First-principles data

When a Nb-for-Hf substitution (Nb_{Hf}) (site 2 of 3) in a sheet of ordered Hf0.75Ti0.25SSe (on 1 of 9 sublattice sites) is calculated with r2SCAN meta-GGA (remark: doubtful: the moment doesn't fit the electron count, so bands are partly filled on this k-mesh), the net spin magnetic moment per cell is 0.500 Bohr magnetons and the highest spin magnetic moment among all atomic sites is 0.277 Bohr magnetons.

We ran SCAN+rVV10 on N substituting for O (site 1 of 3) in LaMoO4F [C2/m] (1 in 16) and found that its net spin magnetic moment per cell is 1 Bohr magnetons and its highest spin magnetic moment among all atomic sites is 0.567 Bohr magnetons.

When a Sb-for-Ti substitution (Sb_{Ti}) in trigonal Ba3 Hf1 O9 Ti2 [#164] (on 1 of 6 sublattice sites) is calculated with r²SCAN+D3(BJ), the net spin magnetic moment per cell is 1 Bohr magnetons and the highest spin magnetic moment among all atomic sites is 0.182 Bohr magnetons.

When a neutral vacant In site (Va_{In}) (site 1 of 8) in a sheet of ordered InTe0.125S0.25Se0.625 (supercell of 32 atoms) is calculated with GGA-PBEsol (remark: doubtful), the net spin magnetic moment per cell is 0.333 Bohr magnetons and the highest spin magnetic moment among all atomic sites is 0.040 Bohr magnetons.

We ran vdW-DF2 on a neutral K vacancy (site 3 of 3) in K3NaZn2Sn2 [Pm] (32-atom cell) (remark: doubtful: the moment doesn't fit the electron count, so bands are partly filled on this k-mesh) and found that its net spin magnetic moment per cell is 0.564 Bohr magnetons and its highest spin magnetic moment among all atomic sites is 0.067 Bohr magnetons.

We ran HSEsol on a neutral vacant Sn site (Va_{Sn}) in monoclinic Mn1 Se4 Sn1 [#12] (supercell of 36 atoms) and found that its net spin magnetic moment per cell is 14.01 Bohr magnetons and its highest spin magnetic moment among all atomic sites is 3.798 Bohr magnetons.

When Al substituting for Ge in GeHfO3 [R3m] (1 in 7) is calculated with MS-B86bl, the net spin magnetic moment per cell is 1 Bohr magnetons and the highest spin magnetic moment among all atomic sites is 0.230 Bohr magnetons.

We ran BEEF-vdW on an Al-for-Cu substitution (Al_{Cu}) (next to 6 Co and 6 Cu) in rhombohedral Ag1 Co2 Cu2 [#160] (on 1 of 14 sublattice sites) (remark: doubtful) and found that its net spin magnetic moment per cell is 21.84 Bohr magnetons.